[PBEsol] Mg3 S1 Se2(100) surface in No. 71, 5.7 Å film: specific surface energy = 1.0 J/m²
[r2SCAN] Pd3 Pt12 Ru1 in No. 123, Cᵢ (q = 0) defect, 32-atom cell, from the pure elements (remark: doubtful): formation enthalpy = 1.8 eV
[rSCAN] ordered K₀.₇₅Rb₀.₂₅Cl₂F in No. 139 (remark: doubtful: it includes the strain energy of another functional's geometry): formation energy = -1.5 eV per atom
[LAK] ordered TaVGe₀.₅Si₀.₅ in No. 99, Sb_Ge defect, 1 in 4: average DOS within approximately ±0.4 eV of the Fermi level = 0.548 states/eV per atom
[vdW-DF3-opt2] Ge2 Mo1 Zr2 in No. 127 (remark: doubtful: it includes the strain energy of another functional's geometry): formation energy = -0.7 eV per atom
[r2SCAN+rVV10] pyrite-type tin dioxide, Zn_Sn defect, 1 in 16: substitutional energy = 5.1 eV
[LAK] hexagonal germania, Mo_Ge defect, 1 in 9: total magnetization of the cell = 2 Bohr magnetons, maximum local spin moment = 1.615 Bohr magnetons
[LAK] Ti2VMo5N4 in Pmm2, neutral Ti-on-Mo antisite (site 1 of 5), 24-atom cell, from the pure elements (remark: doubtful: it includes the strain energy of another functional's geometry): formation enthalpy = -1.6 eV
[HSE06] Ca1 Pt2 Y1(110) surface in No. 123, 7.3 Å film: calculated band gap = 0.0 eV
[LDA] Au4 Cu1(101) surface in No. 139, 5.7 Å film: work function φ = 5.4 eV
[r2SCAN] beta-uranium sesquinitride(101̄1) surface, 8.3 Å film (remark: doubtful: it includes the strain energy of another functional's geometry): specific surface energy = 1.6 J/m²
[HSE06+D3(BJ)] Al1 In1 S3 in No. 12: calculated largest energy gap near the Fermi level = 2.468 eV, calculated energy gap between occupied and unoccupied states = 2.468 eV
[HSE06] Ni2 Rh1 Zn3(101) surface in No. 123, 8.3 Å film: work function φ = 4.2 eV
[PBEsol] C1 N1 Zr6 in No. 163, P_N defect, 1 in 4: substitutional energy = 1.7 eV
[vdW-DF-C09] Pt5 Rh6 Ta1 in No. 65, Au_Pt defect (site 2 of 3), 1 in 15: average DOS within approximately ±0.4 eV of the Fermi level = 1.163 states/eV per atom
[PBEsol] Al1 Sb1 Te3(001) surface in No. 2, 21.5 Å film: work function φ = 4.1 eV
[MACE-MPA-0 (machine-learned potential)] I6 K1 Mn1 Sb1 in No. 149: average volume per atom = 45 Å³/atom
[LDA] SrRh2Sn2 in P4/nmm, (100) surface, 9.0 Å film (remark: doubtful: it includes the strain energy of another functional's geometry): specific surface energy = 1.2 J/m²
[HSE06] Cu1 La3 O6(110) surface in No. 10, 9.5 Å film: valence band maximum below the vacuum level = 6.0 eV
[r2SCAN] Ag4 Sc1 Ti1(110) surface in No. 123, 9.7 Å film: magnetic moment = 0.2 μ_B/atom
[r2SCAN] As3 Ca2 Cu4 Si1 in No. 115: average DOS within approximately ±0.4 eV of the Fermi level = 0.270 states/eV per atom
[rev-vdW-DF2] MoNi3 in Pm-3n, neutral Mo-on-Ni antisite, 32-atom cell, Ni-rich (remark: doubtful: it includes the strain energy of another functional's geometry): formation enthalpy = 1.8 eV
[rMS-RPBEl] Cr1 Mn2 Ni1 in No. 225 (remark: doubtful): average DOS within approximately ±0.2 eV of the Fermi level = 0.990 states/eV per atom, average Fermi velocity = 2.425 10⁵ m/s, spin polarization near EF = -7.24 %, maximum local spin moment = 3.116 Bohr magnetons
[SevenNet-0 (machine-learned potential)] SiGe in Imm2, neutral Si-on-Ge antisite (next to 3 Ge and 1 Si), 32-atom cell, Si-rich: formation enthalpy = 0.0 eV
[r2SCAN] LiScTl2F6 in Fm-3m, neutral Tl vacancy, 40-atom cell: average outward breathing displacement of the defect's nearest neighbours = 0.062 Å, displacement d_max of the most displaced host atom = 0.142 Å
[MS1] MgLaRu2Ge2 in P4mm, neutral Ge-on-Ru antisite, 24-atom cell: average DOS within approximately ±0.4 eV of the Fermi level = 0.454 states/eV per atom
[LDA] V2Al3 in C2/m: average DOS within approximately ±0.4 eV of the Fermi level = 0.519 states/eV per atom
[LDA] Ag2 Pt6 Zn1 in No. 69: average DOS within approximately ±0.4 eV of the Fermi level = 0.913 states/eV per atom
[LAK] As1 I5 Pb4(010) surface in No. 12, 8.9 Å film: valence band maximum below the vacuum level = 5.3 eV
[r2SCAN+rVV10] Sc3Co2In4 in P-6, neutral Co-on-Sc antisite, 27-atom cell, from the pure elements (remark: doubtful: it includes the strain energy of another functional's geometry): formation enthalpy = 2.5 eV
[r2SCAN+rVV10] RuPb2 in I4/mcm: average volume per atom = 21 Å³/atom
[r2SCAN] Au1 Nb4(001) surface in No. 12, 21.7 Å film: average DOS within approximately ±0.2 eV of the Fermi level = 0.872 states/eV per atom